Calculated properties

compound & method & minimum distance across the interface d_min [Å] & interfacial dipole [eV] \\
\hline
film of hafnium monosilicide (210) (Pnma) on zirconia (100) (Pca21) & r2SCAN+rVV10 & 2.05 & -0.339 \\
film of rhenium (0001) (P63/mmc) on bismuth niobate (010) (Pnna) & r2SCAN+rVV10 & 2.38 & 1.66 \\
P63/mmc Nb2AlC(0001) on P-3c1 Mg4Ta2O9(0001) & r2SCAN+rVV10 & 2.16 & 3.62 \\
Pm-3m LaMg(100) on I-42d AgInS2(101), fit 4 & r2SCAN+rVV10 & 2.52 & -2.15 \\